Relaxed structures from a DFT study of these cases:
- an O vacancy with added N near the interface of amorphous SiO2 on amorphous InGaZnO4 (model 2)
- an O vacancy near the interface of amorphous SiO2 on amorphous InGaZnO4 (model 2)

They can include metastable forms and reference structures, such as a clean host or a free molecule. Learned potentials proposed many of the starting structures, and made any amorphous part.

A periodic cell (Ga20In20NO149Si35Zn20, charge +5), relaxed in r2SCAN:
245
Lattice="11 0 0 0 11 0 0 0 26.7144" pbc="T T T"
In 10.986 9.056 0.018
In 8.355 5.727 0.082
O 1.329 6.951 0.063
O 3.57 9.132 0.117
Zn 8.967 1.107 0.187
O 6.977 1.407 0.188
Zn 10.675 3.406 0.553
O 7.234 3.922 0.599
O 6.717 6.904 0.707
O 6.764 9.454 0.927
Zn 5.84 0.124 0.969
O 9.711 10.512 0.987
Ga 2.529 10.521 1.073
Zn 2.806 7.654 1.184
O 9.838 7.758 1.242
Zn 2.348 2.57 1.609
Zn 0.041 6.254 1.639
O 9.551 2.364 1.839
O 3.943 6.283 1.758
O 1.513 9.103 1.811
O 4.179 0.067 1.853
O 0.974 4.124 1.921
O 1.55 0.855 2.095
O 9.15 5.324 2.08
In 8.525 9.133 2.19
Zn 10.508 0.685 2.415
In 7.923 3.438 2.623
In 5.764 6.656 2.556
O 3.388 3.295 3.01
O 1.268 6.67 3.139
In 2.833 5.264 3.232
O 6.568 2.021 3.407
O 7.476 7.659 3.405
Ga 4.483 10.248 3.499
O 8.91 10.753 3.516
O 6.819 5.088 3.597
Ga 1.527 8.451 3.62
In 0.134 3.491 3.707
Ga 8.623 6.062 3.747
O 3.447 8.744 3.828
O 6.271 10.148 3.824
Zn 4.733 2.351 3.96
Zn 1.855 0.626 4.068
Ga 7.309 0.619 4.372
O 0.227 1.579 4.371
O 9.294 4.065 4.411
O 4.417 6.228 4.46
O 3.722 0.596 4.574
O 0.806 9.879 4.589
O 9.714 6.941 4.885
Zn 10.054 0.002 5.109
Zn 6.899 8.626 5.098
O 1.592 4.528 5.237
Ga 5.785 5.098 5.219
Ga 3.711 7.713 5.482
O 8.598 1.245 5.608
O 4.614 3.608 5.598
O 1.742 7.703 5.657
In 0.208 6.144 5.969
O 6.597 6.673 6.094
O 5.058 8.958 6.108
O 6.128 0.849 6.206
O 8.242 9.541 6.195
Ga 2.905 3.672 6.305
O 7.084 4.123 6.281
In 9.088 3.122 6.358
Ga 1.018 9.349 6.458
In 4.293 10.958 6.544
O 2.618 1.914 6.878
O 10.975 10.905 6.856
Zn 6.154 2.599 7.029
O 3.913 6.8 7.138
O 9.472 5.097 7.207
Ga 7.71 5.684 7.197
Zn 7.783 0.263 7.257
O 2.602 9.859 7.303
Ga 0.885 1.34 7.461
O 10.882 2.854 7.539
Zn 5.641 7.646 7.559
Ga 8.948 8.726 7.636
O 10.791 8.383 7.661
O 0.87 5.972 8.03
O 7.983 2.114 8.095
O 3.297 4.393 8.094
Ga 2.671 6.15 8.234
O 8.105 7.242 8.334
Zn 10.764 4.449 8.648
O 4.513 0.238 8.775
Zn 3.298 1.938 8.791
O 5.299 2.788 8.768
O 6.702 5.282 8.886
O 8.143 9.947 8.899
Ga 5.018 4.569 9.05
In 3.483 9.451 9.126
O 1.544 1.006 9.21
Ga 0.41 7.626 9.272
O 5.153 8.169 9.37
O 2.356 7.466 9.592
Ga 8.495 2.548 9.774
Ga 8.375 5.999 9.777
O 9.189 4.274 10.115
Zn 9.546 10.527 10.125
O 9.884 1.41 10.222
O 10.187 6.642 10.212
In 5.459 1.405 10.38
Ga 0.602 1.979 10.427
In 6.797 8.877 10.421
O 4.007 5.348 10.511
O 0.022 9.194 10.497
O 0.977 3.829 10.556
O 3.609 2.402 10.74
O 7.345 2.084 11.175
Ga 2.796 3.979 11.174
O 7.74 7.021 11.181
Ga 3.73 7.265 11.174
O 3.198 9.31 11.231
O 5.768 10.602 11.436
Zn 10.569 4.902 11.599
O 8.451 9.675 11.639
In 1.391 10.191 11.72
N 5.762 4.464 11.964
O 1.014 1.206 12.051
O 5.335 7.907 12.14
In 9.665 7.958 12.055
In 7.352 0.109 12.722
O 5.173 3.847 12.704
O 2.842 6.758 12.7
O 10.613 6.31 12.857
Zn 7.963 2.841 13.026
O 2.509 3.97 12.979
In 6.835 6.537 13.01
In 4.428 9.638 13.027
O 8.109 4.831 13.414
O 0.488 8.996 13.372
O 10.31 3.63 13.514
O 8.973 0.983 13.649
O 6.31 1.954 13.553
Zn 1.137 7.057 13.61
In 1.055 2.473 13.658
O 2.566 10.448 13.68
O 8.332 7.711 13.846
In 3.349 5.369 14.274
O 5.771 10.638 14.287
Si 9.276 4.417 14.543
O 5.353 6.229 14.481
Si 1.245 9.954 14.498
O 0.237 0.216 14.75
Si 5.72 1.195 14.87
Si 9.596 0.257 14.972
O 8.886 9.819 15.14
O 4.225 1.7 15.208
O 8.38 3.282 15.328
Si 8.26 8.342 15.344
O 1.836 2.958 15.396
O 2.05 6.633 15.355
O 4.063 8.294 15.503
O 9.889 5.353 15.698
Si 5.369 7.327 15.73
O 6.667 8.257 15.702
O 1.575 9.172 15.848
O 6.73 1.405 16.116
Si 3.242 2.666 16.071
O 4.004 4.187 16.111
Si 2.583 7.945 16.186
O 9.362 1.095 16.311
Si 8.142 2.139 16.473
O 9.03 7.59 16.523
O 5.163 6.411 17.027
Si 9.469 6.136 17.1
O 3.021 2.097 17.523
Si 4.744 4.902 17.451
O 2.742 7.78 17.742
O 6.033 4.047 17.823
O 8.22 2.739 17.945
O 8.255 5.375 17.85
O 10.655 6.349 18.156
O 0.718 0.881 18.369
Si 7.514 4.083 18.506
O 3.688 4.926 18.636
Si 1.973 1.885 18.738
O 1.357 3.287 19.238
O 9.924 9.852 19.247
Si 2.691 8.044 19.352
Si 10.868 0.157 19.568
Si 10.93 6.665 19.748
O 3.112 9.559 19.663
O 2.938 1.213 19.843
O 1.218 7.627 19.832
O 7.472 4.027 20.105
O 3.734 7.085 20.097
Si 3.824 5.484 20.176
O 9.895 1.219 20.334
O 9.74 7.518 20.445
O 0.136 5.243 20.506
Si 9.321 9.075 20.588
O 1.006 10.694 20.638
Si 2.608 10.807 20.566
Si 1.246 4.063 20.658
O 5.266 5.176 20.745
O 7.722 9.109 20.918
O 2.655 4.78 21.019
Si 6.547 4.467 21.376
Si 9.367 0.666 21.776
O 0.967 2.941 21.792
O 9.835 10.065 21.823
O 7.746 0.587 21.876
O 3.23 10.869 22.026
O 5.626 9.893 22.247
Si 7.22 10.054 22.164
O 6.011 3.22 22.263
O 7.345 5.531 22.26
O 9.998 1.592 22.936
Si 4.456 10.68 23.026
Si 0.439 2.298 23.166
O 9.61 5.002 23.449
O 8.845 7.435 23.377
Si 8.267 5.92 23.511
O 5.1 1.063 23.558
Si 5.443 2.63 23.639
O 7.815 9.753 23.665
O 1.341 1.208 23.998
O 4.033 3.313 24.169
O 0.465 3.474 24.277
O 3.857 9.875 24.292
O 0.929 6.012 24.376
Si 8.855 8.721 24.355
Si 10.771 4.89 24.535
O 6.553 2.908 24.808
O 10.305 9.236 24.807
O 7.537 5.699 24.919
O 3.173 7.338 24.928
Si 4.004 8.674 25.332
O 5.579 8.32 25.425
Si 2.078 6.282 25.474
Si 1.172 1.219 25.61
Si 3.498 3.436 25.681
O 8.169 8.264 25.788
O 2.797 4.871 25.925
O 10.224 4.902 26.102
O 10.748 1.756 26.193
O 2.375 2.292 26.23
O 1.488 10.756 26.246
Si 6.379 2.879 26.412
Si 6.735 8.262 26.515
O 4.758 3.082 26.692

A periodic cell (Ga20In20NO149Si35Zn20, charge +4, net moment 1 μB), relaxed in r2SCAN:
245
Lattice="11 0 0 0 11 0 0 0 26.7144" pbc="T T T"
In 10.992 8.966 0.03
O 6.985 1.28 0.084
In 8.287 5.622 0.058
O 1.322 6.91 0.11
O 3.574 9.112 0.118
Zn 10.678 3.364 0.606
O 7.3 3.766 0.597
O 6.65 6.804 0.724
O 9.62 10.463 0.816
Zn 5.811 0.054 0.948
O 6.706 9.374 0.885
Ga 2.519 10.504 1.109
Zn 2.825 7.65 1.2
O 9.893 7.78 1.373
Zn 2.359 2.561 1.676
Zn 0.055 6.221 1.683
O 3.88 6.258 1.829
O 1.528 9.079 1.831
O 4.156 0.072 1.855
O 1.01 4.136 1.958
O 9.774 2.418 2.103
O 9.139 5.314 2.062
In 8.476 9.153 2.131
Zn 10.425 0.563 2.228
O 1.456 0.858 2.159
In 5.711 6.639 2.614
In 7.984 3.425 2.681
O 3.477 3.312 2.977
In 2.803 5.243 3.335
O 1.161 6.649 3.287
O 7.483 7.679 3.343
O 6.613 2.019 3.354
O 8.982 10.739 3.436
Ga 4.53 10.258 3.523
O 6.847 5.099 3.62
In 0.084 3.364 3.665
Ga 8.579 6.105 3.665
Ga 1.572 8.446 3.659
O 6.348 10.208 3.731
O 3.499 8.738 3.792
Zn 4.794 2.375 3.954
Zn 1.867 0.564 4.071
Ga 7.377 0.674 4.373
O 9.313 4.032 4.438
O 4.46 6.238 4.514
O 3.771 0.624 4.554
O 0.81 9.898 4.567
O 0.624 1.808 4.877
Zn 6.922 8.7 5.048
O 1.79 4.555 5.237
O 9.47 6.732 5.161
Zn 9.942 10.704 5.17
Ga 5.874 5.173 5.316
O 8.733 1.278 5.535
Ga 3.776 7.766 5.535
O 4.797 3.591 5.608
O 1.798 7.77 5.624
In 0.412 6.127 5.942
O 6.704 6.826 5.979
O 5.13 9.056 6.005
O 8.389 9.537 6.116
O 6.234 0.925 6.174
Ga 3.077 3.703 6.343
O 7.256 4.369 6.411
In 4.384 0.039 6.533
In 9.188 3.136 6.45
Ga 1.083 9.403 6.499
Ga 8.304 6.001 6.589
Ga 0.821 1.559 6.739
O 2.674 1.932 6.907
O 0.028 10.921 6.871
Zn 6.274 2.725 7.028
O 9.819 5.067 7.141
Zn 7.886 0.313 7.236
O 4.034 6.91 7.19
O 2.714 9.888 7.21
Zn 5.798 7.696 7.518
O 10.818 8.366 7.61
Ga 8.988 8.739 7.649
O 10.99 2.819 7.729
O 1.159 6.019 7.93
O 8.126 2.122 8.032
O 3.464 4.4 8.012
O 8.16 7.099 8.172
Ga 2.903 6.182 8.397
O 4.453 0.383 8.723
Zn 0.024 4.587 8.707
Zn 2.9 1.669 8.83
O 8.18 9.955 8.816
O 5.815 2.924 8.87
In 3.509 9.53 9.104
Ga 0.474 7.65 9.243
O 5.327 8.477 9.182
Ga 4.7 4.227 9.441
O 2.359 7.731 9.512
O 1.571 0.567 9.705
Ga 8.561 6.122 9.749
Ga 8.395 2.609 9.773
O 6.173 5.529 9.902
O 10.426 6.302 9.882
Zn 9.542 10.555 10.093
O 9.773 1.438 10.204
O 8.883 4.337 10.248
In 5.408 1.471 10.302
O 3.592 2.781 10.335
O 3.447 5.571 10.295
Ga 0.494 1.909 10.426
O 0.814 3.771 10.537
In 6.781 9.031 10.5
O 10.913 9.114 10.497
O 8.015 7.306 11.07
O 7.275 2.082 11.181
Ga 2.562 4.112 11.197
N 6.154 5.354 11.229
Ga 3.584 7.38 11.231
O 3.217 9.353 11.238
O 5.722 10.762 11.448
O 5.436 4.282 11.595
O 8.401 9.898 11.639
In 1.391 10.311 11.563
Zn 10.337 4.841 11.684
O 5.321 8.008 12.043
O 0.861 1.262 12.137
In 9.677 8.24 12.197
In 7.404 0.447 12.68
Zn 6.982 3.448 12.668
O 10.596 6.456 12.658
O 2.804 6.775 12.739
In 6.85 6.653 12.863
O 2.479 3.918 12.986
In 4.457 9.761 12.991
O 0.494 9.07 13.287
O 10.271 3.739 13.486
O 7.984 4.891 13.466
O 6.151 2.04 13.601
Zn 1.074 7.005 13.623
O 2.576 10.507 13.631
In 0.908 2.474 13.735
O 9.064 0.848 13.755
O 8.304 7.786 13.846
In 3.427 5.334 14.186
O 5.793 10.668 14.274
O 5.383 6.253 14.394
Si 1.272 9.978 14.437
Si 9.132 4.314 14.524
O 0.292 0.204 14.874
Si 5.662 1.188 14.894
Si 9.64 0.172 15.077
O 4.15 1.617 15.276
O 8.31 3.192 15.343
O 2.061 6.544 15.312
O 9.033 9.704 15.336
O 1.773 2.938 15.435
Si 8.245 8.31 15.392
O 4.059 8.25 15.478
O 9.785 5.255 15.681
Si 5.375 7.299 15.678
O 6.646 8.264 15.72
O 1.58 9.092 15.736
O 6.674 1.346 16.144
Si 3.186 2.638 16.077
O 3.984 4.145 16.079
Si 2.577 7.878 16.114
O 9.337 1.029 16.399
Si 8.099 2.057 16.48
O 8.935 7.463 16.555
O 5.171 6.351 16.961
Si 9.402 6.015 17.092
Si 4.718 4.864 17.411
O 2.982 2.119 17.558
O 2.705 7.731 17.683
O 5.969 3.979 17.838
O 8.209 5.275 17.892
O 8.149 2.642 17.969
O 10.597 6.239 18.151
O 0.682 0.86 18.393
Si 7.451 3.985 18.511
O 3.663 4.924 18.606
Si 1.937 1.868 18.753
O 1.306 3.256 19.271
Si 2.642 8.01 19.281
O 9.88 9.832 19.272
Si 10.835 0.129 19.583
O 3.053 9.531 19.591
Si 10.889 6.615 19.718
O 1.168 7.595 19.765
O 2.897 1.185 19.862
O 7.402 3.93 20.116
Si 3.8 5.475 20.143
O 3.681 7.074 20.069
O 9.877 1.185 20.384
O 9.713 7.478 20.435
O 0.122 5.228 20.54
Si 2.575 10.754 20.538
Si 9.303 9.032 20.606
O 0.975 10.65 20.648
Si 1.228 4.048 20.677
O 5.241 5.191 20.739
O 2.651 4.754 21.007
O 7.711 9.062 20.971
Si 6.492 4.424 21.365
Si 9.365 0.61 21.818
O 0.962 2.934 21.833
O 9.826 10.009 21.855
O 7.747 0.535 21.962
O 3.221 10.761 21.993
Si 7.227 9.995 22.23
O 5.911 3.193 22.253
O 7.332 5.445 22.263
O 5.633 9.835 22.303
O 10.011 1.532 22.984
Si 4.428 10.619 23.019
Si 0.444 2.262 23.191
O 8.823 7.341 23.398
O 5.029 1.024 23.546
O 9.586 4.913 23.488
Si 8.234 5.831 23.528
Si 5.386 2.585 23.631
O 7.816 9.68 23.735
O 1.35 1.173 24.033
O 3.993 3.27 24.203
O 0.466 3.42 24.325
O 3.829 9.826 24.296
O 0.902 5.955 24.431
Si 8.848 8.612 24.387
Si 10.747 4.827 24.57
O 6.528 2.839 24.78
O 10.289 9.142 24.841
O 7.476 5.601 24.916
O 3.131 7.3 24.954
Si 3.986 8.628 25.334
O 5.552 8.229 25.405
Si 2.06 6.231 25.516
Si 1.159 1.199 25.641
Si 3.493 3.394 25.723
O 8.158 8.126 25.825
O 2.805 4.835 25.972
O 10.199 4.835 26.138
O 10.702 1.716 26.204
O 2.349 2.269 26.284
O 1.466 10.746 26.301
Si 6.391 2.784 26.387
Zn 8.914 0.894 26.509
Si 6.696 8.149 26.509
O 4.777 3.011 26.698

A periodic cell (Ga20In20NO149Si35Zn20, charge +4, net moment 1 μB), relaxed in r2SCAN:
245
Lattice="11 0 0 0 11 0 0 0 26.7144" pbc="T T T"
In 8.27 5.612 0.048
In 10.972 8.971 0.032
O 6.974 1.279 0.071
O 1.309 6.906 0.107
O 3.558 9.125 0.103
Zn 10.657 3.377 0.608
O 7.281 3.765 0.597
O 6.641 6.804 0.715
O 9.602 10.467 0.825
Zn 5.8 0.045 0.916
O 6.71 9.373 0.894
Ga 2.499 10.523 1.101
Zn 2.811 7.665 1.185
O 9.882 7.797 1.391
Zn 2.33 2.573 1.659
Zn 0.027 6.225 1.685
O 4.147 0.077 1.824
O 3.865 6.265 1.804
O 1.509 9.092 1.812
O 0.985 4.152 1.965
O 9.75 2.427 2.09
O 9.111 5.322 2.054
Zn 10.43 0.583 2.198
O 1.452 0.868 2.162
In 8.471 9.162 2.169
In 5.697 6.637 2.598
In 7.968 3.421 2.683
O 3.433 3.316 2.98
O 6.593 2.002 3.328
In 2.763 5.257 3.294
O 1.137 6.676 3.281
O 7.461 7.669 3.354
Ga 4.497 10.253 3.483
O 8.961 10.771 3.459
O 6.816 5.092 3.619
Ga 1.547 8.476 3.636
In 0.082 3.345 3.684
Ga 8.558 6.087 3.677
O 6.308 10.175 3.736
O 3.472 8.735 3.776
Zn 4.786 2.388 3.915
Zn 1.855 0.663 4.121
Ga 7.345 0.644 4.353
O 9.305 4.068 4.43
O 3.762 0.635 4.501
O 4.426 6.243 4.486
O 0.824 9.924 4.568
O 0.464 1.742 4.885
Zn 10.13 0.126 5.049
Zn 6.86 8.688 5.058
O 1.713 4.549 5.192
O 9.419 6.743 5.185
Ga 5.83 5.178 5.307
O 8.639 1.333 5.535
Ga 3.723 7.741 5.515
O 4.742 3.61 5.58
O 1.758 7.765 5.635
In 0.356 6.129 5.93
O 6.657 6.82 5.999
O 5.031 9.039 6.046
O 6.175 0.91 6.139
O 8.188 9.541 6.217
Ga 2.994 3.663 6.264
In 9.216 3.136 6.444
O 7.228 4.362 6.397
In 4.305 0.062 6.485
Ga 0.999 9.399 6.459
Ga 8.257 5.995 6.608
O 2.667 1.886 6.805
Zn 6.272 2.707 6.926
O 10.91 10.891 6.883
Zn 7.85 0.298 7.193
O 9.776 5.083 7.174
O 4.007 6.801 7.151
O 2.611 9.945 7.207
Ga 0.875 1.365 7.313
Zn 5.724 7.698 7.505
O 10.749 8.365 7.609
O 10.938 2.859 7.732
Ga 8.92 8.74 7.662
O 1.09 6.057 7.938
O 3.289 4.302 8.004
O 8.102 2.092 8.058
O 8.119 7.065 8.226
Ga 2.841 6.16 8.367
O 4.462 0.373 8.705
Zn 3.133 1.908 8.744
O 5.637 2.89 8.709
Zn 0.008 4.594 8.726
O 8.157 9.915 8.908
In 3.508 9.541 9.041
O 1.479 0.961 9.161
Ga 0.479 7.693 9.212
O 5.26 8.364 9.232
Ga 4.616 4.22 9.384
O 2.354 7.777 9.473
Ga 8.474 2.609 9.763
Ga 8.654 6.125 9.769
O 10.467 6.402 9.989
Zn 9.534 10.56 10.133
In 5.491 1.454 10.23
O 8.997 4.338 10.198
O 3.423 5.615 10.199
O 9.811 1.443 10.306
Ga 0.543 1.981 10.357
O 3.687 2.83 10.428
O 6.027 5.026 10.428
O 0.865 3.829 10.548
In 6.789 8.98 10.486
O 10.956 9.173 10.513
O 7.279 2.164 11.149
O 7.951 7.196 11.109
Ga 3.617 7.416 11.144
O 3.241 9.443 11.183
Ga 2.632 4.175 11.261
O 5.789 10.76 11.4
Zn 10.453 4.836 11.725
O 8.419 9.833 11.665
In 1.386 10.198 11.698
N 5.912 4.962 11.769
O 1.117 1.24 11.972
O 5.338 7.998 12.015
In 9.668 8.188 12.228
O 4.741 4.558 12.251
In 7.441 0.438 12.656
Zn 7.147 3.477 12.691
O 10.59 6.434 12.746
O 2.827 6.861 12.672
In 6.861 6.631 12.921
O 2.281 4.06 13.02
In 4.496 9.759 12.952
O 0.493 9.031 13.35
O 10.303 3.664 13.476
O 8.102 4.931 13.517
O 6.255 2.067 13.578
Zn 1.127 6.946 13.637
O 9.12 0.807 13.72
In 0.966 2.428 13.662
O 2.603 10.423 13.663
O 8.274 7.831 13.874
In 3.562 5.378 14.081
O 5.833 10.692 14.214
O 5.44 6.371 14.469
Si 1.297 9.932 14.499
Si 9.229 4.298 14.553
O 0.338 0.201 14.844
Si 5.726 1.21 14.859
Si 9.685 0.165 15.067
O 4.221 1.645 15.238
O 2.178 6.555 15.274
O 1.797 2.808 15.401
O 8.357 3.196 15.35
Si 8.281 8.322 15.432
O 9.105 9.698 15.373
O 4.105 8.324 15.594
O 9.917 5.199 15.717
Si 5.42 7.374 15.777
O 6.703 8.329 15.847
O 1.586 9.068 15.806
Si 3.225 2.639 16.047
O 6.736 1.321 16.112
O 4 4.159 16.05
Si 2.619 7.865 16.15
O 9.396 1.04 16.377
Si 8.146 2.05 16.475
O 9.003 7.413 16.524
O 5.198 6.366 17.012
Si 9.476 5.983 17.1
Si 4.737 4.861 17.395
O 3.029 2.131 17.537
O 2.683 7.665 17.717
O 6.005 3.981 17.801
O 8.27 5.244 17.881
O 8.168 2.617 17.969
O 10.65 6.24 18.171
O 0.715 0.848 18.368
Si 7.477 3.972 18.497
O 3.687 4.894 18.597
Si 1.973 1.859 18.723
O 1.329 3.238 19.257
Si 2.658 7.984 19.308
O 9.909 9.819 19.258
Si 10.862 0.123 19.561
O 3.078 9.508 19.591
Si 10.915 6.605 19.746
O 2.933 1.165 19.825
O 1.192 7.583 19.828
O 7.419 3.916 20.102
Si 3.821 5.449 20.132
O 3.709 7.049 20.076
O 9.899 1.177 20.356
O 9.728 7.469 20.44
O 0.137 5.204 20.547
Si 2.601 10.747 20.519
Si 9.323 9.027 20.596
O 1.001 10.649 20.629
Si 1.248 4.026 20.666
O 5.26 5.165 20.725
O 2.67 4.731 20.996
O 7.729 9.06 20.954
Si 6.511 4.405 21.355
Si 9.379 0.61 21.791
O 0.985 2.91 21.82
O 9.844 10.011 21.838
O 7.76 0.533 21.931
O 3.239 10.773 21.978
O 5.927 3.178 22.247
O 7.343 5.437 22.248
Si 7.24 9.995 22.21
O 5.645 9.838 22.285
O 10.011 1.538 22.959
Si 4.44 10.617 23.008
Si 0.447 2.258 23.178
O 8.82 7.342 23.391
O 5.04 1.017 23.549
O 9.586 4.914 23.479
Si 8.234 5.83 23.518
Si 5.389 2.581 23.625
O 7.826 9.685 23.717
O 1.34 1.167 24.028
O 3.991 3.264 24.191
O 0.465 3.421 24.308
O 3.829 9.815 24.272
O 0.899 5.955 24.425
Si 8.847 8.613 24.38
Si 10.745 4.827 24.562
O 6.524 2.847 24.777
O 10.287 9.142 24.838
O 7.47 5.602 24.902
O 3.131 7.296 24.956
Si 3.981 8.63 25.327
O 5.551 8.245 25.409
Si 2.053 6.232 25.515
Si 1.142 1.204 25.634
Si 3.485 3.392 25.709
O 8.155 8.13 25.817
O 2.799 4.833 25.963
O 10.189 4.835 26.127
O 10.688 1.726 26.199
O 2.336 2.272 26.273
O 1.444 10.753 26.297
Si 6.379 2.783 26.383
Zn 8.902 0.9 26.514
Si 6.698 8.155 26.511
O 4.764 3.007 26.69

A periodic cell (Ga20In20NO149Si35Zn20, charge +5), relaxed in r2SCAN:
245
Lattice="11 0 0 0 11 0 0 0 26.7144" pbc="T T T"
In 8.267 5.59 0.038
In 10.981 8.974 0.041
O 6.97 1.268 0.06
O 1.311 6.91 0.128
O 3.594 9.129 0.12
Zn 10.689 3.371 0.601
O 7.294 3.748 0.605
O 6.646 6.786 0.724
O 9.597 10.479 0.807
Zn 5.777 0.028 0.867
O 6.686 9.356 0.885
Ga 2.52 10.513 1.103
Zn 2.834 7.664 1.179
O 9.917 7.825 1.441
Zn 2.37 2.559 1.666
Zn 0.047 6.236 1.695
O 4.159 0.091 1.841
O 3.868 6.263 1.82
O 1.545 9.082 1.837
O 1.026 4.153 1.968
O 9.789 2.441 2.108
O 9.135 5.331 2.059
In 8.46 9.182 2.127
Zn 10.42 0.584 2.196
O 1.453 0.863 2.157
In 5.702 6.637 2.604
In 7.998 3.441 2.688
O 3.469 3.3 2.994
In 2.783 5.236 3.296
O 1.134 6.651 3.343
O 7.465 7.7 3.336
O 6.633 2.043 3.386
O 8.983 10.765 3.439
Ga 4.538 10.268 3.497
O 6.854 5.113 3.624
Ga 8.567 6.147 3.641
In 0.091 3.364 3.666
Ga 1.585 8.456 3.653
O 3.518 8.74 3.783
O 6.349 10.22 3.754
Zn 4.809 2.376 3.943
Zn 1.867 0.569 4.06
Ga 7.398 0.679 4.366
O 3.773 0.622 4.544
O 9.322 4.019 4.454
O 4.46 6.227 4.5
O 0.823 9.897 4.579
O 0.617 1.8 4.88
Zn 6.922 8.708 5.041
O 1.762 4.529 5.2
O 9.463 6.733 5.155
Zn 9.952 10.707 5.163
Ga 5.875 5.176 5.313
Ga 3.79 7.752 5.512
O 8.728 1.266 5.573
O 4.793 3.589 5.622
O 1.829 7.782 5.64
In 0.416 6.138 5.862
O 6.722 6.831 5.98
O 5.122 9.046 6.02
O 8.386 9.537 6.114
O 6.223 0.93 6.209
Ga 3.046 3.658 6.274
O 7.248 4.373 6.423
In 4.377 0.035 6.516
In 9.182 3.134 6.457
Ga 1.098 9.409 6.502
Ga 8.316 5.993 6.583
Ga 0.808 1.548 6.733
O 2.672 1.896 6.892
O 0.024 10.913 6.878
Zn 6.272 2.73 7.036
O 9.828 5.056 7.142
Zn 7.876 0.317 7.242
O 4.074 6.852 7.165
O 2.716 9.898 7.25
Zn 5.808 7.707 7.488
O 10.825 8.389 7.623
Ga 8.998 8.746 7.637
O 10.996 2.793 7.763
O 1.139 6.073 7.875
O 3.31 4.37 7.965
O 8.105 2.137 8.061
O 8.201 7.089 8.185
Ga 2.881 6.195 8.334
Zn 0.099 4.579 8.649
O 4.466 0.381 8.742
Zn 2.864 1.589 8.814
O 8.181 9.947 8.82
O 5.804 2.981 8.896
In 3.556 9.507 9.11
Ga 0.499 7.661 9.225
O 5.35 8.429 9.18
Ga 4.51 4.133 9.344
O 2.396 7.695 9.515
O 1.528 0.543 9.707
Ga 8.696 6.155 9.739
Ga 8.389 2.631 9.796
O 10.526 6.273 9.906
O 6.027 5.514 9.986
Zn 9.552 10.55 10.086
O 9.742 1.439 10.24
In 5.415 1.464 10.307
O 3.554 2.742 10.339
O 8.814 4.374 10.302
O 3.433 5.501 10.289
Ga 0.469 1.901 10.423
O 0.785 3.762 10.539
In 6.81 9.009 10.477
O 10.924 9.101 10.497
O 8.022 7.265 11.072
O 7.254 2.112 11.213
Ga 2.513 4.086 11.219
N 6.132 5.277 11.2
Ga 3.54 7.357 11.224
O 3.222 9.328 11.24
O 5.728 10.726 11.434
O 5.494 4.299 11.65
O 8.409 9.875 11.633
In 1.4 10.312 11.563
Zn 10.342 4.829 11.705
O 5.321 7.936 12.02
O 0.865 1.265 12.132
In 9.697 8.241 12.205
In 7.382 0.4 12.68
O 10.584 6.446 12.682
O 2.781 6.716 12.725
Zn 7.125 3.365 12.825
In 6.886 6.671 12.897
O 2.509 3.879 13.001
In 4.457 9.716 12.993
O 0.5 9.06 13.287
O 10.292 3.738 13.51
O 8.027 4.919 13.454
O 6.094 2.017 13.583
Zn 1.066 6.994 13.644
O 2.579 10.499 13.615
O 9.039 0.856 13.735
In 0.914 2.439 13.757
O 8.328 7.813 13.857
In 3.407 5.313 14.225
O 5.79 10.647 14.265
O 5.388 6.241 14.38
Si 1.275 9.979 14.431
Si 9.167 4.342 14.544
O 0.286 0.211 14.839
Si 5.646 1.166 14.898
Si 9.633 0.193 15.061
O 4.141 1.586 15.302
O 8.279 3.223 15.307
O 2.059 6.556 15.321
O 1.781 2.946 15.441
O 4.062 8.246 15.446
Si 8.252 8.33 15.409
O 9.017 9.737 15.353
O 9.804 5.266 15.71
Si 5.375 7.292 15.668
O 6.649 8.255 15.707
O 1.588 9.108 15.735
O 6.691 1.343 16.116
Si 3.186 2.627 16.097
O 3.991 4.132 16.08
Si 2.585 7.893 16.119
O 9.362 1.087 16.362
Si 8.101 2.083 16.46
O 8.95 7.48 16.561
O 5.16 6.348 16.946
Si 9.405 6.035 17.12
Si 4.715 4.863 17.418
O 2.975 2.121 17.576
O 2.731 7.758 17.683
O 5.97 3.984 17.838
O 8.157 2.668 17.944
O 8.197 5.297 17.893
O 10.597 6.251 18.175
O 0.673 0.87 18.407
Si 7.452 3.998 18.514
O 3.654 4.933 18.602
Si 1.926 1.877 18.774
O 1.302 3.271 19.281
Si 2.656 8.026 19.288
O 9.871 9.841 19.287
Si 10.83 0.135 19.6
O 3.065 9.546 19.599
Si 10.9 6.631 19.743
O 1.18 7.609 19.76
O 2.888 1.198 19.882
O 7.411 3.924 20.115
Si 3.804 5.481 20.143
O 3.69 7.081 20.068
O 9.877 1.194 20.401
O 9.726 7.491 20.46
O 0.135 5.245 20.561
Si 9.304 9.042 20.627
Si 2.574 10.761 20.55
Si 1.235 4.059 20.691
O 5.254 5.192 20.712
O 0.975 10.646 20.654
O 2.662 4.758 21.014
O 7.713 9.066 20.992
Si 6.496 4.427 21.359
Si 9.363 0.621 21.836
O 0.965 2.943 21.843
O 9.827 10.021 21.874
O 7.746 0.541 21.984
O 3.216 10.767 22.006
O 7.336 5.456 22.248
Si 7.226 10.001 22.248
O 5.906 3.205 22.251
O 5.632 9.843 22.314
O 10.008 1.545 23
Si 4.428 10.63 23.026
Si 0.445 2.271 23.199
O 8.826 7.345 23.405
O 9.578 4.913 23.493
Si 8.23 5.836 23.52
O 5.025 1.036 23.553
Si 5.379 2.598 23.628
O 7.811 9.681 23.757
O 1.35 1.178 24.037
O 3.985 3.282 24.202
O 0.469 3.429 24.335
O 3.834 9.835 24.305
O 0.891 5.968 24.44
Si 8.848 8.612 24.398
Si 10.741 4.833 24.572
O 6.52 2.856 24.78
O 7.456 5.606 24.901
O 10.285 9.15 24.854
O 3.119 7.308 24.973
Si 3.991 8.63 25.333
O 5.554 8.215 25.401
Si 2.048 6.235 25.526
Si 1.154 1.199 25.642
Si 3.485 3.4 25.72
O 8.167 8.114 25.842
O 2.793 4.838 25.98
O 10.191 4.839 26.143
O 10.697 1.717 26.208
O 2.343 2.27 26.289
O 1.458 10.745 26.306
Si 6.379 2.779 26.384
Zn 8.901 0.888 26.46
Si 6.695 8.13 26.507
O 4.766 3.013 26.7
